Calculated properties

Ca4Au2Ge in R-3m, no. 166, (10-11)-oriented surface, 4.3-Å-thick slab by hybrid DFT (HSE06) -> calculated band gap 0.0 eV
TiNb2Mo4Al in R-3m, (10-10) surface, 6.5 Å film by DFT (PBEsol) -> density of states within about 0.2 eV of the Fermi level 1.161 states/eV per atom
TiIr2RhAl4 in R-3m, no. 166, Ge substituting for Al (Ge(Al)) (8-fold site), sublattice concentration 1/16 by DFT (r2SCAN) (remark: not the ground state) -> density of states within about 0.4 eV of the Fermi level 0.442 states/eV per atom, spin polarisation near the Fermi level 17.95 %, net spin moment of the cell 2.907 μB, largest spin moment on one atom 0.656 μB
anti-NiAs-type NbN, Pt substituting for Nb (Pt(Nb)), sublattice concentration 1/18 by PET-OMat-S (machine-learned potential) -> substitution energy 4.8 eV
Mg4Pd3In in P4/mmm, no. 123 by DFT (r2SCAN) -> formation energy -0.6 eV per atom
chalcopyrite AgInS2 in I-42d, no. 122, Ir substituting for In (Ir(In)), sublattice concentration 1/8 by DFT (PBEsol) (remark: doubtful: the moment doesn't fit the electron count, so bands are partly filled on this k-mesh) -> net spin moment of the cell 0.889 μB, largest spin moment on one atom 0.340 μB
ordered Bi3O4I0.5Cl0.5 in I4/mmm, no. 139 by DFT (r2SCAN) -> mean electron effective mass 0.28 electron masses
NiSn in P63/mmc, no. 194, (11-20)-oriented surface, 13.7-Å-thick slab by hybrid DFT (HSE06) -> calculated band gap 0.0 eV
ScAg8Zn2 in C2/m, (110) surface, 7.9 Å film by hybrid DFT (HSE06) -> density of states within about 0.2 eV of the Fermi level 0.379 states/eV per atom
ordered WGe0.25Si1.75 in P4mm, no. 99, As substituting for Si (As(Si)) (site 4 of 5), sublattice concentration 1/28 by hybrid DFT (HSE06) -> density of states within about 0.4 eV of the Fermi level 0.095 states/eV per atom
In2ZrSe3 in P21/m, no. 11, As substituting for Se (As(Se)) (3-fold site), sublattice concentration 1/12 by rVV10 -> substitution energy 1.3 eV
Y2ScAlO6 in P21/c, (010) surface, 11.1 Å film by hybrid DFT (HSE06) -> surface energy 1.4 J/m²
BaMg2Au4Zn in R-3m, no. 166, Al substituting for Mg (Al(Mg)), Al doping level: 12.5% by vdW-DF3-opt2 -> density of states within about 0.4 eV of the Fermi level 0.388 states/eV per atom
LiScI4 in C2/m, no. 12, sheet, thickness of 2 layers by HSE06+D3 -> ionization potential 6.8 eV
YAg2Al2 in P4/nmm by DFT (PBEsol) -> formation energy -0.4 eV per atom
trirutile-type MgBi2O6, (001)-oriented surface, 9.8-Å-thick slab by MVS -> calculated smallest direct gap 1.145 eV [expt.: bulk MgBi2O6 (P42/mnm): optical gap = 1.61 eV (diffuse reflectance)]
Mn4RhAu3Sb4 in P-43m, no. 215 by DFT (PBEsol) -> net magnetic moment 1.5 μB per atom
BaLa2Se3 in P-3m1 by DFT (PBEsol) -> calculated band gap 0.0 eV
CaMgNi3O8 in Cm, no. 8 by DFT (r2SCAN) (remark: doubtful) -> hole mass (harmonic mean over directions) 6.263 m_e
ZrTa2Al4 in I4/mmm, no. 139, (101)-oriented surface, 4.2-Å-thick slab by DFT-LDA (remark: doubtful: it includes the strain energy of another functional's geometry) -> surface energy 2.1 J/m²
fluorite-type MgF2 in Fm-3m, no. 225 by HLE16 -> calculated band gap 8.9 eV [expt.: MgF2 (P42/mnm): band gap = 12.2 eV]
Hf3Co4Si4 in Immm, no. 71, neutral Co-on-Si antisite (Co(Si)) (6-fold site), periodic cell with 33 atoms by DFT (PBEsol) -> density of states within about 0.4 eV of the Fermi level 0.747 states/eV per atom
Sc5SiTe5 in P-1, no. 2 by r2SCAN+SOC -> density of states within about 0.4 eV of the Fermi level 0.307 states/eV per atom
MnFe4Ni5 in P4/m, no. 83, (110)-oriented surface, 15.6-Å-thick slab by PET-OMat-S (machine-learned potential) -> surface energy 2.5 J/m²